First-principles data

With r2SCAN on r2SCAN+rVV10 geometries, we obtain for an I atom (in HfI3; bonded to Hf; one of 3 alike) of the adsorbed product of the step Si-H* + HfI4 → Si-HfI3* + HI on Si(100)-(2×1), with one H on each dimer atom (coverage 0.85 per nm²) (remark: the product may have lower forms) a Bader charge on I in the ground state of -0.48 e, a Bader atomic charge q(I) in the core-hole final state, hole charge counted of 0.14 e, a screening electrons gained by the adsorbate with the core hole (Bader count, which overstates charge transfer) of 0.27 and a spread of the I 3d5/2 initial-state shifts across like atoms (highest minus lowest) of 0.11 eV.
With rev-vdW-DF2, we obtain for the reaction Ru(Me-amd)2* + H* → Ru(Me-amd)* + HMe-amd* on Ru/Si-terminated CsCl-type RuSi(110) (HMe-amd: N,N'-dimethylacetamidine, Me-amd: N,N'-dimethylacetamidinate) (remark: this method missed its lab check; the barrier may be far too high, as the path may not begin at the reactant's lowest pose; DFT didn't follow the whole path) an activation barrier with respect to the separately adsorbed reactants of 2.07 eV.